First-principles data

A surface Zn atom (bonded to 4 O; 1.3 Å below the adsorbate-free surface's top heavy atom; one of 2 alike) beside the adsorbed product of the step O-SnMe3* + H2O → O-SnMe2(OH)* + CH4 (earlier: SnMe4 binds at O-H and loses Me as CH4) on hydroxylated (0001) surface of wurtzite ZnO with 5.6 bridging OH groups per nm² (adsorption density 0.92 nm⁻²) was studied in r2SCAN ΔSCF on r2SCAN+rVV10 geometries (remark: its lab check passed, but had no case like this; the slab has an unscreened polarization field; the slab's own field lowers the top's lines by roughly 0.2 eV against the substrate's; the product may have lower forms), where its ΔBE(Zn 2p3/2) vs. the substrate peak equals 0.41 eV and its initial-state Zn 2p3/2 chemical shift referenced to the substrate signal equals 0.31 eV.